ordered Rb0.8Na0.2I in R-3m was studied in r2SCAN shifted to the HSE06 gap + SOC, where its photon energy hν at the 1 per micron onset of direct absorption equals 4.50 eV, its theoretical excess of the optical onset over the energy gap equals 0.03 eV, its photon energy hν at the 10 per micron onset of direct absorption equals 5.53 eV, its absorption coefficient at 589 nm from direct transitions equals 0.00 per μm and its ideal solar cell efficiency for a 0.5 μm thick absorber with direct absorption only equals 0.0 %.
C10H14B2Cl4N2O4Pt in P-1 was studied in r2SCAN+rVV10 shifted to the HSE06 gap, where its photon energy hν at the 1 per micron onset of direct absorption equals 3.69 eV, its theoretical excess of the optical onset over the energy gap equals 0.13 eV, its photon energy hν at the 10 per micron onset of direct absorption equals 4.98 eV, its absorption coefficient at 589 nm from direct transitions equals 0.00 per μm and its ideal solar cell efficiency for a 0.5 μm thick absorber with direct absorption only equals 0.6 %.
RbLiScF5 in C2/c was studied in r2SCAN shifted to the HSE06 gap, where its photon energy hν at the 1 per micron onset of direct absorption equals 9.20 eV, its theoretical excess of the optical onset over the energy gap equals 0.10 eV, its photon energy hν at the 10 per micron onset of direct absorption equals 9.37 eV, its absorption coefficient at 589 nm from direct transitions equals 0.00 per μm and its ideal solar cell efficiency for a 0.5 μm thick absorber with direct absorption only equals 0.0 %.
Within r2SCAN shifted to the HSE06 gap, Tb2Au5F21 in P-1 (remark: 4f levels left out) is found to have a photon energy hν at the 1 per micron onset of direct absorption of 4.21 eV, a theoretical excess of the optical onset over the energy gap of 0.16 eV, a photon energy hν at the 10 per micron onset of direct absorption of 6.10 eV, an absorption coefficient at 589 nm from direct transitions of 0.00 per μm and an ideal solar cell efficiency for a 0.5 μm thick absorber with direct absorption only of 0.0 %.
NaCdMnCl5 in C2/c was studied in r2SCAN+U+rVV10 shifted to the HSE06 gap, where its photon energy hν at the 1 per micron onset of direct absorption equals 4.81 eV, its theoretical excess of the optical onset over the energy gap equals 0.16 eV, its photon energy hν at the 10 per micron onset of direct absorption equals 5.56 eV, its absorption coefficient at 589 nm from direct transitions equals 0.00 per μm and its ideal solar cell efficiency for a 0.5 μm thick absorber with direct absorption only equals 0.0 %.
Within r2SCAN shifted to the HSE06 gap, LuBiO3 in C2/c is found to have a photon energy hν at the 1 per micron onset of direct absorption of 4.37 eV, a theoretical excess of the optical onset over the energy gap of 0.27 eV, a photon energy hν at the 10 per micron onset of direct absorption of 4.76 eV, an absorption coefficient at 589 nm from direct transitions of 0.00 per μm and an ideal solar cell efficiency for a 0.5 μm thick absorber with direct absorption only of 0.0 %.
Within r2SCAN+U shifted to the HSE06 gap, Ca2AcUO6 in R3 is found to have a photon energy hν at the 1 per micron onset of direct absorption of 4.24 eV, a theoretical excess of the optical onset over the energy gap of 0.25 eV, a photon energy hν at the 10 per micron onset of direct absorption of 5.58 eV, an absorption coefficient at 589 nm from direct transitions of 0.00 per μm and an ideal solar cell efficiency for a 0.5 μm thick absorber with direct absorption only of 0.0 %.
Within r2SCAN shifted to the HSE06 gap, NaNdO2 in I4_1/amd (remark: 4f levels left out) is found to have a photon energy hν at the 1 per micron onset of direct absorption of 5.12 eV, a theoretical excess of the optical onset over the energy gap of 0.19 eV, a photon energy hν at the 10 per micron onset of direct absorption of 5.97 eV, an absorption coefficient at 589 nm from direct transitions of 0.00 per μm and an ideal solar cell efficiency for a 0.5 μm thick absorber with direct absorption only of 0.0 %.
Within r2SCAN+rVV10 shifted to the HSE06 gap, AlPS4 (aluminum thiophosphate) in P-42c is found to have a photon energy hν at the 1 per micron onset of direct absorption of 4.15 eV, a theoretical excess of the optical onset over the energy gap of 0.42 eV, a photon energy hν at the 10 per micron onset of direct absorption of 4.26 eV, an absorption coefficient at 589 nm from direct transitions of 0.00 per μm and an ideal solar cell efficiency for a 0.5 μm thick absorber with direct absorption only of 0.0 %.
Na3SrB5O10 in P-1 was studied in r2SCAN shifted to the HSE06 gap, where its photon energy hν at the 1 per micron onset of direct absorption equals 6.74 eV, its theoretical excess of the optical onset over the energy gap equals 0.32 eV, its photon energy hν at the 10 per micron onset of direct absorption equals 8.40 eV, its absorption coefficient at 589 nm from direct transitions equals 0.00 per μm and its ideal solar cell efficiency for a 0.5 μm thick absorber with direct absorption only equals 0.0 %.
Within r2SCAN+U shifted to the HSE06 gap, NaCd2CrF8 in Cmmm is found to have a photon energy hν at the 1 per micron onset of direct absorption of 5.85 eV, a theoretical excess of the optical onset over the energy gap of 0.72 eV, a photon energy hν at the 10 per micron onset of direct absorption of 7.49 eV, an absorption coefficient at 589 nm from direct transitions of 0.00 per μm and an ideal solar cell efficiency for a 0.5 μm thick absorber with direct absorption only of 0.0 %.
Rb2CaH4 in I4/mmm was studied in r2SCAN shifted to the HSE06 gap, where its photon energy hν at the 1 per micron onset of direct absorption equals 4.43 eV, its theoretical excess of the optical onset over the energy gap equals 0.00 eV, its photon energy hν at the 10 per micron onset of direct absorption equals 4.46 eV, its absorption coefficient at 589 nm from direct transitions equals 0.00 per μm and its ideal solar cell efficiency for a 0.5 μm thick absorber with direct absorption only equals 0.0 %.
Within r2SCAN+rVV10 shifted to the HSE06 gap, hexagonal lanthanum chloride in P6_3/m is found to have a photon energy hν at the 1 per micron onset of direct absorption of 5.82 eV, a theoretical excess of the optical onset over the energy gap of 0.05 eV, a photon energy hν at the 10 per micron onset of direct absorption of 5.91 eV, an absorption coefficient at 589 nm from direct transitions of 0.00 per μm and an ideal solar cell efficiency for a 0.5 μm thick absorber with direct absorption only of 0.0 %.
Li3MnF5 in P-1 was studied in r2SCAN+U shifted to the HSE06 gap, where its photon energy hν at the 1 per micron onset of direct absorption equals 6.33 eV, its theoretical excess of the optical onset over the energy gap equals 0.58 eV, its photon energy hν at the 10 per micron onset of direct absorption equals 9.28 eV, its absorption coefficient at 589 nm from direct transitions equals 0.00 per μm and its ideal solar cell efficiency for a 0.5 μm thick absorber with direct absorption only equals 0.0 %.
Within r2SCAN shifted to the HSE06 gap, Bi2W2O9 in Pbcn is found to have a photon energy hν at the 1 per micron onset of direct absorption of 3.84 eV, a theoretical excess of the optical onset over the energy gap of 0.25 eV, a photon energy hν at the 10 per micron onset of direct absorption of 4.26 eV, an absorption coefficient at 589 nm from direct transitions of 0.00 per μm and an ideal solar cell efficiency for a 0.5 μm thick absorber with direct absorption only of 0.4 %.
Within r2SCAN+rVV10 shifted to the HSE06 gap, Cs3Cu2Cl5 in Pnma is found to have a photon energy hν at the 1 per micron onset of direct absorption of 4.56 eV, a theoretical excess of the optical onset over the energy gap of 0.32 eV, a photon energy hν at the 10 per micron onset of direct absorption of 5.61 eV, an absorption coefficient at 589 nm from direct transitions of 0.00 per μm and an ideal solar cell efficiency for a 0.5 μm thick absorber with direct absorption only of 0.0 %.
C14H11NO2 in P-1 was studied in r2SCAN+rVV10 shifted to the HSE06 gap, where its photon energy hν at the 1 per micron onset of direct absorption equals 3.65 eV, its theoretical excess of the optical onset over the energy gap equals 0.09 eV, its photon energy hν at the 10 per micron onset of direct absorption equals 4.78 eV, its absorption coefficient at 589 nm from direct transitions equals 0.00 per μm and its ideal solar cell efficiency for a 0.5 μm thick absorber with direct absorption only equals 0.6 %.
Ag2CoI4 in I-42m was studied in r2SCAN+U+rVV10 shifted to the HSE06 gap, where its photon energy hν at the 1 per micron onset of direct absorption equals 2.99 eV, its theoretical excess of the optical onset over the energy gap equals 0.10 eV, its photon energy hν at the 10 per micron onset of direct absorption equals 3.11 eV, its absorption coefficient at 589 nm from direct transitions equals 0.00 per μm and its ideal solar cell efficiency for a 0.5 μm thick absorber with direct absorption only equals 4.7 %.
Rb3CaNi2F9 in P-3m1 was studied in r2SCAN+U shifted to the HSE06 gap, where its photon energy hν at the 1 per micron onset of direct absorption equals 6.82 eV, its theoretical excess of the optical onset over the energy gap equals 0.33 eV, its photon energy hν at the 10 per micron onset of direct absorption equals 6.87 eV, its absorption coefficient at 589 nm from direct transitions equals 0.00 per μm and its ideal solar cell efficiency for a 0.5 μm thick absorber with direct absorption only equals 0.0 %.
Within r2SCAN shifted to the HSE06 gap, Tl2PdF6 in P-3m1 is found to have a photon energy hν at the 1 per micron onset of direct absorption of 3.13 eV, a theoretical excess of the optical onset over the energy gap of 0.06 eV, a photon energy hν at the 10 per micron onset of direct absorption of 3.16 eV, an absorption coefficient at 589 nm from direct transitions of 0.00 per μm and an ideal solar cell efficiency for a 0.5 μm thick absorber with direct absorption only of 3.1 %.
Na3ScU2N6 in C2/m was studied in r2SCAN shifted to the HSE06 gap, where its photon energy hν at the 1 per micron onset of direct absorption equals 2.89 eV, its theoretical excess of the optical onset over the energy gap equals 0.27 eV, its photon energy hν at the 10 per micron onset of direct absorption equals 3.26 eV, its absorption coefficient at 589 nm from direct transitions equals 0.00 per μm and its ideal solar cell efficiency for a 0.5 μm thick absorber with direct absorption only equals 5.3 %.
LiCa2NpO6 in R3 was studied in r2SCAN shifted to the HSE06 gap + SOC, where its photon energy hν at the 1 per micron onset of direct absorption equals 2.86 eV, its theoretical excess of the optical onset over the energy gap equals 0.01 eV, its photon energy hν at the 10 per micron onset of direct absorption equals 4.29 eV, its absorption coefficient at 589 nm from direct transitions equals 0.00 per μm and its ideal solar cell efficiency for a 0.5 μm thick absorber with direct absorption only equals 5.2 %.
C32H28N10O4S2 in P-1 was studied in r2SCAN+rVV10 shifted to the HSE06 gap, where its photon energy hν at the 1 per micron onset of direct absorption equals 3.54 eV, its theoretical excess of the optical onset over the energy gap equals 0.70 eV, its photon energy hν at the 10 per micron onset of direct absorption equals 3.93 eV, its absorption coefficient at 589 nm from direct transitions equals 0.00 per μm and its ideal solar cell efficiency for a 0.5 μm thick absorber with direct absorption only equals 1.7 %.
Li2TcO3 in C2/c was studied in r2SCAN shifted to the HSE06 gap, where its photon energy hν at the 1 per micron onset of direct absorption equals 3.15 eV, its theoretical excess of the optical onset over the energy gap equals 0.09 eV, its photon energy hν at the 10 per micron onset of direct absorption equals 3.26 eV, its absorption coefficient at 589 nm from direct transitions equals 0.00 per μm and its ideal solar cell efficiency for a 0.5 μm thick absorber with direct absorption only equals 3.0 %.
Eu3Zn2Sb3O14 in R-3m was studied in r2SCAN shifted to the HSE06 gap, where its photon energy hν at the 1 per micron onset of direct absorption equals 3.14 eV, its theoretical excess of the optical onset over the energy gap equals 0.08 eV, its photon energy hν at the 10 per micron onset of direct absorption equals 3.60 eV, its absorption coefficient at 589 nm from direct transitions equals 0.00 per μm and its ideal solar cell efficiency for a 0.5 μm thick absorber with direct absorption only equals 3.2 %.
Within r2SCAN+rVV10 shifted to the HSE06 gap, C6H6AgNO3S in P2_1/c is found to have a photon energy hν at the 1 per micron onset of direct absorption of 4.46 eV, a theoretical excess of the optical onset over the energy gap of 0.23 eV, a photon energy hν at the 10 per micron onset of direct absorption of 4.57 eV, an absorption coefficient at 589 nm from direct transitions of 0.00 per μm and an ideal solar cell efficiency for a 0.5 μm thick absorber with direct absorption only of 0.0 %.
KBH4 (potassium borohydride) in R-3m was studied in r2SCAN shifted to the HSE06 gap, where its photon energy hν at the 1 per micron onset of direct absorption equals 7.70 eV, its theoretical excess of the optical onset over the energy gap equals 0.31 eV, its photon energy hν at the 10 per micron onset of direct absorption equals 7.79 eV, its absorption coefficient at 589 nm from direct transitions equals 0.00 per μm and its ideal solar cell efficiency for a 0.5 μm thick absorber with direct absorption only equals 0.0 %.
Within r2SCAN+U+rVV10 shifted to the HSE06 gap, KMgTiCl6 in C2/c is found to have a photon energy hν at the 1 per micron onset of direct absorption of 4.65 eV, a theoretical excess of the optical onset over the energy gap of 1.88 eV, a photon energy hν at the 10 per micron onset of direct absorption of 4.79 eV, an absorption coefficient at 589 nm from direct transitions of 0.00 per μm and an ideal solar cell efficiency for a 0.5 μm thick absorber with direct absorption only of 1.5 %.
Within r2SCAN+rVV10 shifted to the HSE06 gap, C15H14BrCuN3O2 in P-1 is found to have a photon energy hν at the 1 per micron onset of direct absorption of 3.93 eV, a theoretical excess of the optical onset over the energy gap of 0.56 eV, a photon energy hν at the 10 per micron onset of direct absorption of 5.08 eV, an absorption coefficient at 589 nm from direct transitions of 0.00 per μm and an ideal solar cell efficiency for a 0.5 μm thick absorber with direct absorption only of 0.7 %.
Within r2SCAN+rVV10 shifted to the HSE06 gap, Cs2NpBr4Cl2 in C2/m is found to have a photon energy hν at the 1 per micron onset of direct absorption of 3.87 eV, a theoretical excess of the optical onset over the energy gap of 0.63 eV, a photon energy hν at the 10 per micron onset of direct absorption of 4.92 eV, an absorption coefficient at 589 nm from direct transitions of 0.00 per μm and an ideal solar cell efficiency for a 0.5 μm thick absorber with direct absorption only of 0.5 %.
Within r2SCAN+rVV10 shifted to the HSE06 gap, Rb2Ag2MgCl6 in R-3m is found to have a photon energy hν at the 1 per micron onset of direct absorption of 4.14 eV, a theoretical excess of the optical onset over the energy gap of 0.07 eV, a photon energy hν at the 10 per micron onset of direct absorption of 5.38 eV, an absorption coefficient at 589 nm from direct transitions of 0.00 per μm and an ideal solar cell efficiency for a 0.5 μm thick absorber with direct absorption only of 0.0 %.
Within r2SCAN+rVV10 shifted to the HSE06 gap, SbPCl4F6 in P4/n is found to have a photon energy hν at the 1 per micron onset of direct absorption of 6.52 eV, a theoretical excess of the optical onset over the energy gap of 0.12 eV, a photon energy hν at the 10 per micron onset of direct absorption of 7.11 eV, an absorption coefficient at 589 nm from direct transitions of 0.00 per μm and an ideal solar cell efficiency for a 0.5 μm thick absorber with direct absorption only of 0.0 %.